Simulation summary

Q: What does HSE06 (partly with r²SCAN force constants) + T-matrix and Boltzmann transport give for a substitutional yttrium impurity at the boron site in zinc-blende boron nitride (neutral, 1e20 defects/cm³) (remark: the same calculation in r2SCAN missed its lab check; from a small supercell, whose images affect the defect strongly)?
A: The κ_lat at 300 K with the defects modeled as pure mass disorder is 363 W/m-K and the κ_L (300 K, defect IFC perturbation only) is 313 W/m-K.

Q: What does PBEsol on HSE06 geometries give for a complex of a substitutional magnesium impurity at the silicon site and a substitutional oxygen impurity at the nitrogen site in beta-trisilicon tetranitride (charge +1, spin 1, on the N site with 3 Si at a mean 1.74 Å, about C1 symmetry, nucleus: Mg with 3 N at 1.90 to 2.01 Å and 1 O at 1.94 Å, part of the defect, 1.97 Å from the atom with the most spin) (remark: the isotropic part lacks core polarization)?
A: The ²⁵Mg isotropic hyperfine coupling constant is 2.03 MHz and the axial component b of the ²⁵Mg hyperfine tensor (A_∥ = A_iso + 2b) is -0.05 MHz.

Task: estimate the r²SCAN+rVV10//rev-vdW-DF2 result for N–O bond scission of NO* to N* + O* over the Al/Sc termination of Al3Sc(111) (remark: the same calculation in rev-vdW-DF2 missed its lab check).
Answer: forward activation barrier from the adsorbed reactant 0.27 eV

Task: estimate the RPBE ΔSCF on r²SCAN+rVV10 geometries result for a Cl atom (in Cl3Si; bonded to Si) of reacted SiCl4 (split into Cl3Si (on Si and Ti) and Cl (on Ti)) on bare C54-TiSi2(001) (coverage 0.64 per nm²) (remark: not checked against measurements; the thin slab distorts; the surface is metastable, as it has a lower form; other products may be lower).
Answer: Cl 2p3/2 binding energy shift relative to Cl bonded to Si in gas-phase SiCl4 (work function of the adsorbate-free surface added) -2.99 eV

Task: estimate the DFT-r2SCAN result for an O atom (bonded to 1 Ga and 3 Zn; 2.94 Å from the defect) at interstitial H (charge -1; as H on metal; nearest metals Zn at 1.7 Å, Zn at 1.8 Å, Zn at 2.7 Å, Zn at 3.1 Å and Zn at 3.2 Å) in amorphous indium gallium zinc oxide with an atomic ratio of In:Ga:Zn = 5:1:6 (remark: such values missed their lab check; a learned potential made the glass; usually not the lowest form at this charge).
Answer: C_Q(¹⁷O) -3.55 MHz and quadrupolar asymmetry parameter η_Q 0.23

Task: estimate the rev-vdW-DF2 result for the band of the O-H stretch of OH bonded to Si (one mode per cell) at the reacting site after the step O-H* + MoOCl4 → O-MoOCl3* + HCl on (101)-oriented alpha-cristobalite SiO2 with 4.9 Q3 Si-OH surface sites per nm² (1.6 nm² cell) (remark: such values missed their lab check in r2SCAN+rVV10; the product may have lower forms).
Answer: harmonic wavenumber 3677 cm⁻¹

Q: What does DFT-r2SCAN give for wurtzite GaN with Y on 16.7% of the cation sites ((0001) film at -3% biaxial strain, one quasi-random Ga40Y8N48 cell) (remark: not checked against measurements)?
A: The longitudinal acoustic velocity along c (open circuit) is 7.50 km s⁻¹.

Q: What does PBEsol on r²SCAN geometries give for tantalum diffusing interstitially in tetragonal dititanium nitride (space group P42/mnm) (remark: not checked against measurements)?
A: The diffusion barrier along [110] is 1.63 eV, the migration barrier in all three dimensions is 1.68 eV, the solution energy at the highest saddle point, relative to bulk Ta is 6.99 eV, the E_int − E_min, with E_int for the true interstitial and E_min for the lowest-energy form, on a host site is 0.92 eV and the interstitial migration energy E_m along a path that never takes a substitutional site is 0.76 eV.

Q: What does optB88-vdW//rev-vdW-DF2 give for the dissociation of adsorbed MoO(C6H6) into adsorbed Mo(C6H6) and O on Mo(111) (remark: the same calculation in rev-vdW-DF2 missed its lab check)?
A: The forward activation barrier from the adsorbed reactant is 0.71 eV.

Task: estimate the HSE06 on r²SCAN geometries result for an O atom (bonded to 3 In and 1 Zn; 3.92 Å from the defect) at an O vacancy holding one H (charge +1; as H on metal; the missing O was bonded to 4 In; nearest metals In at 2.2 Å, In at 2.2 Å, In at 2.5 Å, In at 3.1 Å and Zn at 3.4 Å) in amorphous In-Ga-Zn oxide (In:Ga:Zn = 10:1:1) (remark: such values missed their lab check; a learned potential made the glass).
Answer: C_Q(¹⁷O) -2.63 MHz

Task: estimate the RPBE on rescaled rev-vdW-DF2 geometries result for P in place of one Si atom 3.8 Å below the Co/Si-terminated CoSi2(110) surface (remark: the same calculation in rev-vdW-DF2 missed its lab check on pure metals).
Answer: substitutional impurity formation energy (μ_P set by gaseous PH3 minus 3/2 H2, μ_Si by bulk solid Si) 0.27 eV

Task: estimate the DFT-HSE06 result for Ge-doped m-ZrO2 (space group P21/c), 3.12 cat.% Ge, with uncompensated O vacancies at 1.56% of O sites (stress-free, one quasi-random Zr31GeO63 cell) (remark: not checked against measurements).
Answer: computed E_gap (counting any defect levels) 3.6 eV